[HSE06] monoclinic Mo₃PtSSe₃Te₄ (Cm, no. 8) (remark: doubtful: it includes the strain energy of another functional's geometry): ΔE_mix vs. R3m Mo₃PtS₄Te₄ and R3m Mo₃PtSe₄Te₄ = 2.584 meV/atom
[LDA] Mo3PtSe2S2Te4 (Cm) (remark: doubtful: it includes the strain energy of another functional's geometry): ΔE_mix vs. R3m Mo₃PtS₄Te₄ and R3m Mo₃PtSe₄Te₄ = 5.668 meV/atom